Task: estimate the r2SCAN result for Ti$_{3}$C$_{2}$Al MAX phase.
Answer: mean density of states in a window of roughly ±0.4 eV centred on E$_{F}$ 0.297 states/eV per atom

Q: What does revPBE+U give for Y2Ru3Fe3Si4 (space group P2/m)?
A: The mean density of states in a window of roughly ±0.4 eV centred on E$_{F}$ is 0.775 states/eV per atom, the spin polarisation near the Fermi level is -36.81 % and the largest local magnetic moment (spin contribution) is 1.493 μ_B.

Task: estimate the PBEsol result for MoWN2 (space group P-6m2) (P-6m2 order with 8% unlike pairs).
Answer: mean density of states in a window of roughly ±0.4 eV centred on E$_{F}$ 0.541 states/eV per atom

Q: What does PBEsol give for trigonal Sn$_{6}$N (space group P$\bar{3}$1c, trigonal) (remark: doubtful)?
A: The mean density of states in a window of roughly ±0.4 eV centred on E$_{F}$ is 0.534 states/eV per atom.

Q: What does PBE give for orthorhombic ordered Mo$_{5}$Ge$_{1.5}$Si$_{1.5}$ (space group Fmm2, orthorhombic)?
A: The mean density of states in a window of roughly ±0.4 eV centred on E$_{F}$ is 0.700 states/eV per atom.

Q: What does AM05 give for tetragonal Hf$_{5}$TiN$_{6}$ (space group P4/mmm, tetragonal)?
A: The mean density of states in a window of roughly ±0.4 eV centred on E$_{F}$ is 0.326 states/eV per atom.

Task: estimate the PBE result for trigonal SbGa$_{3}$Al$_{2}$N$_{6}$ (space group P3m1, trigonal).
Answer: mean density of states in a window of roughly ±0.4 eV centred on E$_{F}$ 0.221 states/eV per atom

Task: estimate the PBEsol result for orthorhombic Sn$_{4}$O$_{7}$Te (space group Pmm2, orthorhombic) (in the Zr$_{4}$O$_{7}$Te lattice).
Answer: mean density of states in a window of roughly ±0.4 eV centred on E$_{F}$ 0.142 states/eV per atom